## YAlO3 in Pnma
HSE06 results
calculated direct gap E$_{g}$^dir: 7.45 eV
mass per unit volume: 5.37 g/cm^3
energy above the convex hull of competing phases: 7 meV/atom
measured: density = 5.37 g/cm³ (perovskite, single crystal)

## cubic Cs$_{2}$KAgF$_{6}$ in Fm$\bar{3}$m, No. 225, bands: r2scan
constrained RPA (on r²SCAN's bands without spin) results
constrained-RPA on-site interaction U for the frontier d manifold: 4.8 eV
Hund's exchange J$_{H}$ of the frontier d bands from constrained RPA: 0.38 eV
frontier d-band interaction-to-bandwidth ratio U/W (cRPA): 20.41
ratio (cost of electron transfer between two ions)/(orbital broadening by hopping): 23.11

## cadmium silicon phosphide chalcopyrite
r²SCAN results
high-frequency dielectric constant ε$_{∞}$ (r2SCAN): 9.58

## MgScAlO4 in R3m
r²SCAN results
mass per unit volume: 3.52 g/cm^3

## NaMnAsPO7 in P1, element: Na
PBE+U results
calculated electronic band gap of the fully Na-deintercalated structure: 0.96 eV

## monoclinic Ta$_{4}$W$_{4}$Os in C2/m, No. 12
PBE results
E$_{form}$: -0.20 eV atom⁻¹

## tetragonal Na$_{2}$TiN$_{2}$ in P4/nmm, No. 129
HSE06 results
calculated direct gap E$_{g}$^dir: 2.23 eV
mass per unit volume: 3.33 g/cm^3
energy above the convex hull of competing phases: 59 meV/atom

## tetragonal Rb$_{2}$CrBr$_{4}$ in I4/mmm, No. 139
r²SCAN+U results
volume: 38.5 A^3/atom

## monoclinic Li$_{4}$Ca$_{2}$MgSi$_{2}$N$_{6}$ in C2/m, No. 12
r²SCAN results
volume: 10.7 A^3/atom

## rhombohedral Na$_{5}$AuAs$_{2}$ in R$\bar{3}$m, No. 166
r²SCAN+rVV10 results
mass per unit volume: 4.19 g/cm^3
cohesion energy: 2.50 eV atom⁻¹

## trigonal MgZr$_{2}$H$_{6}$ in P$\bar{3}$m1, No. 164
PBE results
shear modulus of elasticity: 41 GPa
Young's modulus of elasticity: 108 GPa

## CaFeGe in P4/nmm
r²SCAN+rVV10 results
E$_{form}$: -0.41 eV atom⁻¹

## vacancy-ordered double perovskite cesium titanium(IV) iodide
r²SCAN+rVV10 results
mass per unit volume: 4.79 g/cm^3
energy above the convex hull of competing phases: -60 meV/atom
cohesion energy: 3.02 eV atom⁻¹

## cubic Cs$_{2}$BiInCl$_{6}$ in Fm$\bar{3}$m, No. 225
HSEsol results
magnetic moment per atom: 0.00 μB/atom

## CsI in Fm-3m
r²SCAN+rVV10 results
magnetic moment per atom: 0.00 μB/atom

## rhombohedral Fe$_{3}$AlO$_{6}$ in R3, No. 146
r²SCAN+U results
mass per unit volume: 4.95 g/cm^3
energy above the convex hull of competing phases: 26 meV/atom

## Ba2Sn in Pnma
r²SCAN+rVV10 results
mass per unit volume: 5.04 g/cm^3
energy above the convex hull of competing phases: -65 meV/atom
cohesion energy: 3.43 eV atom⁻¹

## triclinic MgFeP$_{8}$ in P$\bar{1}$, No. 2
r²SCAN+rVV10 results
mass per unit volume: 3.32 g/cm^3
cohesion energy: 3.80 eV atom⁻¹

## rhombohedral SrVI$_{6}$ in R3, No. 146
r²SCAN+rVV10 results
mass per unit volume: 4.72 g/cm^3
energy above the convex hull of competing phases: 105 meV/atom
cohesion energy: 2.92 eV atom⁻¹

## orthorhombic PbIBr (lead bromide iodide) in Pnma, No. 62
HSE06 results
calculated E$_{g}$: 3.47 eV

## orthorhombic La$_{2}$SnS$_{5}$ in Pbam, No. 55
r²SCAN results
high-frequency dielectric constant ε$_{∞}$ (r2SCAN): 10.00

## rock-salt indium(III) arsenide in Fm$\bar{3}$m, No. 225
PBE results
mass per unit volume: 6.63 g/cm^3
energy above the convex hull of competing phases: 202 meV/atom
cohesion energy: 2.68 eV atom⁻¹
total density of states (TDOS) at E$_{F}$: 0.64 per eV per atom
measured: InAs (zincblende, F-43m): density = 5.67 g/cm³ (300 K), cohesive energy = 3.11 eV per atom (heat of atomization at 298 K, from thermochemical data)

## cubic Cs$_{3}$ScBr$_{6}$ in Fm$\bar{3}$m, No. 225
r²SCAN+rVV10 results
E$_{form}$: -2.00 eV atom⁻¹

## monoclinic Li$_{2}$MgSiO$_{4}$ (lithium magnesium orthosilicate) in Pc, No. 7
HSE06 results
calculated E$_{g}$: 6.90 eV

## CuI in P4/nmm
vdW-DF-cx results
mass per unit volume: 6.19 g/cm^3
energy above the convex hull of competing phases: 23 meV/atom
measured: CuI (marshite, cubic, F-43m): density = 5.68 g/cm³ (specific gravity)

## NaPrMn2O6 in Pmn21
r²SCAN results
remark: 4f moments left out
maximum local magnetic moment: 2.39 μ_B
saturation magnetic polarisation J$_{s}$: 0.00 T
FM stabilisation energy against the most favourable competing order: -55 meV per magnetic atom

## monoclinic BiSCl (bismuth sulfide chloride) in P2$_{1}$/m, No. 11
r²SCAN+rVV10 results
mass per unit volume: 5.78 g/cm^3
energy above the convex hull of competing phases: 13 meV/atom
cohesion energy: 3.13 eV atom⁻¹
measured: BiSCl (Pnma): density = 6.04 g/cm³ (298 K, X-ray)

## orthorhombic VSbO$_{4}$ (vanadium antimonate) in Cmcm, No. 63
r²SCAN+U results
E$_{form}$: -1.88 eV atom⁻¹

## orthorhombic WMo$_{2}$Co$_{3}$P$_{3}$ in Amm2, No. 38
r²SCAN results
shear modulus of elasticity: 141 GPa
Young's modulus of elasticity: 361 GPa

## cubic CuSeS in P2$_{1}$3, No. 198
vdW-DF3-opt2 results
volume: 17.6 A^3/atom

## tetragonal NaMn$_{2}$SbPo in I4$_{1}$md, No. 109
r²SCAN results
mass per unit volume: 5.38 g/cm^3
energy above the convex hull of competing phases: 20 meV/atom
cohesion energy: 2.90 eV atom⁻¹

## AuCrF5 in C2/c
r²SCAN+U results
mass per unit volume: 6.00 g/cm^3
energy above the convex hull of competing phases: 60 meV/atom